| Compound | Space group | Case | Method | Remark | Result | measured |
|---|---|---|---|---|---|---|
| spinel CdCr2Se4 | Fd-3m | - | MACE-MPA-0 (machine-learned potential) | - | Hill shear modulus 22.82 GPa; Young's modulus E in the Hill approximation 61.30 GPa; elastic stiffness coefficient c$_{11}$ 85.83 GPa; elastic stiffness coefficient c$_{12}$ 54.92 GPa; elastic stiffness coefficient c$_{44}$ 29.62 GPa; Poisson's ratio (Hill) 0.343 | - |
| LaYGeI$_{2}$ | R3m, no. 160 | - | PET-OMAD-S+D3(BJ) (machine-learned potential) | - | Hill shear modulus 14.32 GPa; Young's modulus E in the Hill approximation 37.01 GPa; elastic stiffness coefficient c$_{11}$ 52.63 GPa; elastic stiffness coefficient c$_{12}$ 21.06 GPa; elastic stiffness coefficient c$_{13}$ 17.96 GPa; elastic stiffness coefficient c$_{33}$ 48.18 GPa | - |
| tetradymite-type Sb$_{2}$SeTe$_{2}$ | - | nanosheet, 1L | PW91 | doubtful: it includes the strain energy of another functional's geometry | ΔH$_{f}$ -0.2 eV/atom | - |
| cuprostibite (Cu$_{2}$Sb) | - | - | GGA-PBEsol | - | ΔH$_{f}$ 0.0 eV/atom | formation enthalpy = -12.6 kJ/mol, or -0.0435 eV/atom (298 K) |
| bronze-phase TiO$_{2}$ | - | (110) surface, 3.6 Å thick | PET-OMat-S+D3(BJ) (machine-learned potential) | - | surface energy per unit area 0.7 J m⁻² | TiO2 (rutile, P42/mnm): mean surface energy = 2.2 J/m² (calorimetry) |
| Al$_{4}$P$_{3}$Sb | R3m, no. 160 | (11-20) surface, 8.0 Å thick | r²SCAN | - | conduction band minimum below the vacuum level 4.3 eV | - |
| beta-NaFeO2-type MgSiN$_{2}$ | - | (100) surface, 5.3 Å thick | GGA-PBE | - | surface energy per unit area 1.7 J m⁻² | - |
| Ta$_{2}$MoReS$_{8}$ | Cm, no. 8 | nanosheet, 1L | PBE+D3(BJ) | - | density of states within about 0.2 eV of the Fermi energy 0.355 states/eV per atom | - |